Computed values

r2SCAN+rVV10 with HSE06 band edges run on hexagonal cadmium sulfide (0001)B/cubic indium arsenide (111)A interface finished: valence-band edge of CdS above that of InAs = -1.09 eV, conduction-band edge of CdS above that of InAs = 0.81 eV
r2SCAN+rVV10 with HSE06 band edges run on tetragonal K2MgH4 (001)/monoclinic lanthanum disilicate (001) interface finished: valence-band edge of K2MgH4 above that of La2Si2O7 = 2.04 eV, conduction-band edge of K2MgH4 above that of La2Si2O7 = -0.31 eV
r2SCAN+rVV10 with HSE06 band edges run on trigonal Ho2O2Se (01-11)/rhombohedral NaInSe2 (10-11) interface (remark: 4f levels left out) finished: valence-band edge of Ho2O2Se above that of NaInSe2 = 0.48 eV, conduction-band edge of Ho2O2Se above that of NaInSe2 = 1.66 eV
r2SCAN+rVV10 with HSE06 band edges run on P42/m PdS(110) on F-43m Li2AgSb(110) finished: valence-band edge of PdS above that of Li2AgSb = -1.25 eV, conduction-band edge of PdS above that of Li2AgSb = -1.04 eV
r2SCAN+rVV10 with HSE06 band edges run on tetragonal magnesium silicon arsenide (101)/orthorhombic strontium pyrotantalate (010) interface finished: valence-band edge of MgSiAs2 above that of Sr2Ta2O7 = 3.40 eV, conduction-band edge of MgSiAs2 above that of Sr2Ta2O7 = 0.80 eV
r2SCAN+rVV10 with HSE06 band edges run on cubic zinc telluride (110)/orthorhombic indium(I) iodide (010) interface finished: valence-band edge of ZnTe above that of InI = -0.37 eV, conduction-band edge of ZnTe above that of InI = 0.25 eV
r2SCAN+rVV10 with HSE06 band edges run on orthorhombic tantalum(V) nitride (001)/titanium dioxide (101) (I41/amd) interface finished: valence-band edge of Ta3N5 above that of TiO2 = 1.87 eV, conduction-band edge of Ta3N5 above that of TiO2 = 0.51 eV
r2SCAN+rVV10 with HSE06 band edges run on tetragonal CsAgO (101)/orthorhombic SrCaGe (101) interface finished: valence-band edge of CsAgO above that of SrCaGe = -2.55 eV, conduction-band edge of CsAgO above that of SrCaGe = -0.67 eV
r2SCAN+rVV10 with HSE06 band edges run on orthorhombic Ba2ZnSb2 (010)/rhombohedral Ca2PI (0001) interface finished: valence-band edge of Ba2ZnSb2 above that of Ca2PI = 2.04 eV, conduction-band edge of Ba2ZnSb2 above that of Ca2PI = 0.33 eV
r2SCAN+rVV10 with HSE06 band edges run on hexagonal boron nitride (0001)/monoclinic arsenic triselenide (010) interface finished: valence-band edge of BN above that of As2Se3 = -0.98 eV, conduction-band edge of BN above that of As2Se3 = 2.57 eV
r2SCAN+rVV10 with HSE06 band edges run on P-3m1 TiS2(0001) on P63mc MgTe(10-10) finished: valence-band edge of TiS2 above that of MgTe = 0.40 eV, conduction-band edge of TiS2 above that of MgTe = -2.10 eV
r2SCAN+rVV10 run on tetragonal cadmium tin arsenide (100)/tetragonal CdZnTe2 (001) [zincblende (100)] interface, coincidence cell 3 (remark: not checked against measurements) finished: valence-band edge of CdSnAs2 above that of CdZnTe2 = 0.34 eV, conduction-band edge of CdSnAs2 above that of CdZnTe2 = -0.78 eV
r2SCAN+rVV10 with HSE06 band edges run on rhombohedral cadmium cyanamide (01-12)/hexagonal cadmium sulfide (10-10) interface finished: valence-band edge of CdCN2 above that of CdS = 0.25 eV, conduction-band edge of CdCN2 above that of CdS = 1.66 eV
r2SCAN+rVV10 with HSE06 band edges run on cubic LuNiSb (110)/tetragonal InGaSb2 (100) [zincblende (110)] interface finished: valence-band edge of LuNiSb above that of InGaSb2 = 0.38 eV, conduction-band edge of LuNiSb above that of InGaSb2 = 0.61 eV
r2SCAN+rVV10 with HSE06 band edges run on P-3m1 Mg3Sb2(10-11) on Pnma BiF3(101) finished: valence-band edge of Mg3Sb2 above that of BiF3 = 5.38 eV
r2SCAN+rVV10 with HSE06 band edges run on trigonal hafnium disulfide (0001)/tetragonal Cu2CdSnTe4 (001) interface finished: valence-band edge of HfS2 above that of Cu2CdSnTe4 = -1.54 eV, conduction-band edge of HfS2 above that of Cu2CdSnTe4 = -0.20 eV
r2SCAN+rVV10 with HSE06 band edges run on hexagonal aluminum nitride (10-10)/orthorhombic SrCaGe (100) interface finished: valence-band edge of AlN above that of SrCaGe = -3.17 eV, conduction-band edge of AlN above that of SrCaGe = 1.61 eV
r2SCAN+rVV10 with HSE06 band edges run on indium monoselenide (0001) (P63/mmc)/hexagonal yttrium fluorosulfide (0001) interface finished: valence-band edge of InSe above that of YSF = 1.06 eV, conduction-band edge of InSe above that of YSF = -1.35 eV
r2SCAN+rVV10 with HSE06 band edges run on F-43m ZnSe(110) on Immm RbO(011) finished: valence-band edge of ZnSe above that of RbO = -1.84 eV, conduction-band edge of ZnSe above that of RbO = -3.00 eV
r2SCAN+rVV10 with HSE06 band edges run on orthorhombic SrCaSn (001)/tetragonal germanium dioxide (101) interface finished: valence-band edge of SrCaSn above that of GeO2 = 3.40 eV, conduction-band edge of SrCaSn above that of GeO2 = 0.27 eV
r2SCAN+rVV10 with HSE06 band edges run on cubic silicon (110)/orthorhombic magnesium niobate (100) interface finished: valence-band edge of Si above that of MgNb2O6 = 3.27 eV, conduction-band edge of Si above that of MgNb2O6 = -0.79 eV
r2SCAN+rVV10 with HSE06 band edges run on gallium selenide (0001) (P63/mmc)/cubic potassium sulfide (111) interface finished: valence-band edge of GaSe above that of K2S = -0.60 eV, conduction-band edge of GaSe above that of K2S = -2.16 eV
r2SCAN+rVV10 with HSE06 band edges run on silicon carbide (110) (F-43m)/orthorhombic yttrium scandate (100) interface finished: valence-band edge of SiC above that of YScO3 = 2.69 eV, conduction-band edge of SiC above that of YScO3 = -1.39 eV
r2SCAN+rVV10 with HSE06 band edges run on Fm-3m TbN(100) on I4/mmm Ba2ZrO4(001) (remark: 4f levels left out) finished: valence-band edge of TbN above that of Ba2ZrO4 = 3.26 eV, conduction-band edge of TbN above that of Ba2ZrO4 = -0.62 eV